Compound & Space group & Case & Theory & Remark & Result \\
\hline
single lithium atom adsorbed on a suspended InSe monolayer & - & - & dielectric-dependent range-separated hybrid r2SCAN & depends on the cell's size; such values missed their lab check & transition level above valence band (0/-1) 2.94 eV; transition level below conduction band (0/-1) 0.24 eV; transition level relative to the vacuum level (0/-1) -4.01 eV \\
alpha-tin(II) oxide & #129 & P interstitial (P_i) & HSE06 + a hydrogenic model with r2SCAN's band mass & an unsure finite-size correction; a lower state may be missing; this method missed its lab check & transition level above valence band (0/-1) 0.11 eV; transition level below conduction band (0/-1) 0.23 eV \\
monoclinic InAl7N8 & #8 & B interstitial (B_i), an ordered alloy & r2SCAN with HSE06 band edges & a lower state may be missing; an unsure finite-size correction; the host's gap may be too narrow & transition level above valence band (+3/+2) 2.30 eV; transition level below conduction band (+3/+2) 2.23 eV \\
cubic scandium sesquioxide & - & oxygen divacancy (Vac_O–Vac_O), in its lowest form at each charge & DD-r2SCAN & not checked against measurements & transition level above valence band (0/-1) 5.83 eV; pressure coefficient of the transition level's height above the valence band (0/-1) 9 meV/GPa; pressure coefficient of the transition level's depth below the conduction band (0/-1) -1 meV/GPa \\
wurtzite ZnO & P63mc & Si on O's site & HSE06 + a hydrogenic model with r2SCAN's band mass & the host's gap may be too narrow & transition level above valence band (+2/+1) 2.41 eV; transition level below conduction band (+2/+1) 0.13 eV; transition level above valence band (+1/0) 2.51 eV; transition level below conduction band (+1/0) 0.03 eV \\
Cu2O & Pn-3m & interstitial Na & G0W0@r2SCAN + r2SCAN relaxation energies & a lower state may be missing; spin-orbit coupling matters here, and is left out; the carriers probably lie mostly on the host's atoms; not converged with the cell's size; not checked against measurements & transition level above valence band (+1/0) 1.28 eV \\
beta-Si3N4 & P63/m & Hf on Si's site & G0W0@r2SCAN + r2SCAN relaxation energies & spin-orbit coupling matters here, and is left out; less sure for a partly filled d or f shell; the host's gap may be too narrow; not converged with the cell's size; not checked against measurements & transition level above valence band (0/-1) 5.21 eV; transition level above valence band (-1/-2) 5.40 eV \\
alpha-molybdenum(IV) telluride & - & P replacing Mo (P_Mo) & HSE06 hybrid DFT & a charge may not be stable; this method missed its lab check & transition level above valence band (-1/-2) 1.19 eV; transition level below conduction band (-1/-2) 0.02 eV \\